Calculated properties

Compound, Symmetry, System, Functional, Result
InGaAs₂, R3̄m, "(112̄0) surface, 5.8 Å thick", DFT (r2SCAN), mean distance to the nearest neighbour 2.615 Å; distance between the film's outermost nuclei 4.393 Å; shortest distance between two atoms 2.552 Å
Ag₆ZnGa₅, C2/m, "(010) surface, 8.7 Å thick", DFT (r2SCAN), mean distance to the nearest neighbour 2.730 Å; distance between the film's outermost nuclei 7.300 Å; shortest distance between two atoms 2.689 Å
BaSO4, Pnma, "(001) surface, 10.7 Å film", hybrid DFT (HSE06), mean distance to the nearest neighbour 1.686 Å; distance between the film's outermost nuclei 10.01 Å; shortest distance between two atoms 1.448 Å
RhPt3, I4/mmm, "(100) surface, 9.7 Å film", DFT (r2SCAN), mean distance to the nearest neighbour 2.717 Å; distance between the film's outermost nuclei 7.746 Å; shortest distance between two atoms 2.694 Å
HfTa2C2, Immm, "(010) surface, 8.6 Å film", DFT (r2SCAN), mean distance to the nearest neighbour 2.140 Å; distance between the film's outermost nuclei 6.716 Å; shortest distance between two atoms 2.051 Å
Ti₂Ni₂Sn, P4₂/mnm, "(100) surface, 13.5 Å thick", DFT (r2SCAN), mean distance to the nearest neighbour 2.492 Å; distance between the film's outermost nuclei 12.26 Å; shortest distance between two atoms 2.351 Å
Nb3Ag2, I4/mmm, "(110) surface, 7.1 Å film", DFT (r2SCAN), mean distance to the nearest neighbour 2.744 Å; distance between the film's outermost nuclei 4.839 Å; shortest distance between two atoms 2.675 Å
Pt₂Ni₃, I4/mmm, "(101) surface, 5.3 Å thick", DFT (r2SCAN), mean distance to the nearest neighbour 2.417 Å; distance between the film's outermost nuclei 4.435 Å; shortest distance between two atoms 2.283 Å
SmNbO₄, C2/c, "(110) surface, 9.7 Å thick", DFT-PBEsol, mean distance to the nearest neighbour 1.956 Å; distance between the film's outermost nuclei 8.590 Å; shortest distance between two atoms 1.825 Å
GaO, Immm, "(100) surface, 9.8 Å thick", hybrid DFT (HSE06), mean distance to the nearest neighbour 1.910 Å; distance between the film's outermost nuclei 8.274 Å; shortest distance between two atoms 1.880 Å
Co₈In, I4/mmm, "(001) surface, 7.1 Å thick", DFT-PBEsol, mean distance to the nearest neighbour 2.358 Å; distance between the film's outermost nuclei 6.008 Å; shortest distance between two atoms 2.303 Å
LaYbO₃, Pnma, "(100) surface, 9.0 Å thick", DFT (r2SCAN), mean distance to the nearest neighbour 2.208 Å; distance between the film's outermost nuclei 7.633 Å; shortest distance between two atoms 2.113 Å
Sc₂Au₂Zn₃, -, "film, in (100) orientation,, about 9 Å thick, orientation given in the ordered crystal's axes, with silver in place of the outermost gold", DFT-PBEsol, mean distance to the nearest neighbour 2.573 Å; height between the outermost atoms 6.859 Å; distance from a replaced site to the nearest atom of the rest of the film 2.569 Å
Ta3Mo4, R-3m, "(0001) surface, 13.0 Å film", DFT (r2SCAN), mean distance to the nearest neighbour 2.675 Å; distance between the film's outermost nuclei 11.62 Å; shortest distance between two atoms 2.559 Å
Mg2Pb2Se3Te, P1, "(010) surface, 8.3 Å film", hybrid DFT (HSE06), mean distance to the nearest neighbour 2.663 Å; distance between the film's outermost nuclei 7.032 Å; shortest distance between two atoms 2.470 Å
ZrV4Ru5, P4/mmm, "(110) surface, 8.4 Å film", DFT (r2SCAN), mean distance to the nearest neighbour 2.498 Å; distance between the film's outermost nuclei 6.763 Å; shortest distance between two atoms 2.384 Å
Cu₂HfS₃, C2/m, "(110) surface, 7.2 Å thick", DFT (r2SCAN), mean distance to the nearest neighbour 2.266 Å; distance between the film's outermost nuclei 7.276 Å; shortest distance between two atoms 2.204 Å
Ru₂CuAl₃, Pmma, "(100) surface, 10.4 Å thick", DFT (r2SCAN), mean distance to the nearest neighbour 2.535 Å; distance between the film's outermost nuclei 8.532 Å; shortest distance between two atoms 2.510 Å
double perovskite La₂NiTiO₆, -, "(010) surface, 5.5 Å thick", hybrid DFT (HSE06), mean distance to the nearest neighbour 1.981 Å; distance between the film's outermost nuclei 4.783 Å; shortest distance between two atoms 1.813 Å
Rb₂ZrBr₆, Fm3̄m, "(111) surface, 18.4 Å thick", hybrid DFT (HSE06), mean distance to the nearest neighbour 2.874 Å; distance between the film's outermost nuclei 15.63 Å; shortest distance between two atoms 2.607 Å
BaNiO₃, P6₃mc, "(112̄0) surface, 11.2 Å thick", DFT-PBEsol, mean distance to the nearest neighbour 2.015 Å; distance between the film's outermost nuclei 10.54 Å; shortest distance between two atoms 1.816 Å
ε-InSe, -, "two-dimensional structure, number of layers: 3", r²SCAN+D3(BJ), mean distance to the nearest neighbour 2.644 Å; height between the outermost atoms 22.21 Å; mean spacing of the layers 8.444 Å
Sc₂CoSiGe, C2/m, "(010) surface, 3.9 Å thick", DFT (r2SCAN), mean distance to the nearest neighbour 2.410 Å; distance between the film's outermost nuclei 2.540 Å; shortest distance between two atoms 2.238 Å
Ti₅In₄, I4/mmm, "(110) surface, 14.3 Å thick", DFT (r2SCAN), mean distance to the nearest neighbour 2.875 Å; distance between the film's outermost nuclei 13.00 Å; shortest distance between two atoms 2.755 Å